DFT results

compound  space group  system  theory  remark  result
TaGaSeCl4  C2  -  vdW-DF2  -  formation enthalpy -1.3 eV atom⁻¹
layered hexagonal MgMoN$_{2}$  -  +3% biaxial strain in the (10-10) plane  r²SCAN+D3(BJ)  -  elastic strain energy 30.39 meV per atom; average of the two in-plane principal stresses (tension taken as positive) 16.12 GPa
VMo$_{5}$Al$_{2}$  P$\bar{4}$m2, tetragonal  -  PBEsol  without LO-TO splitting  highest-frequency Γ mode without LO–TO splitting 368 cm^-1
TaWSe$_{2}$Te$_{2}$  P$\bar{6}$m2, hexagonal  -  r²SCAN+rVV10  without LO-TO splitting  highest-frequency Γ mode without LO–TO splitting 285 cm^-1
Zn4As2IBr  I-4  +0.8% biaxial strain in the (100) plane  GW (G₀W₀@HSE06)  -  calculated energy band gap 2.6 eV
Ta$_{2}$W$_{2}$Re  I4mm, tetragonal  -  PET-OMAD-S (machine-learned potential)  -  lowest q = 0 optical phonon frequency ν$_{opt}$ (minus sign if imaginary) 100.7 cm^-1
Zn$_{5}$S$_{2}$SeTe$_{2}$  Cm, monoclinic  +1% biaxial strain in the (001) plane  PBEsol  -  volume per atom 23 Å³/atom
TaFeRh$_{2}$  P4/mmm, tetragonal  on the lattice of TaRuRh2  PBEsol  -  net spin moment 0.5 Bohr magnetons per atom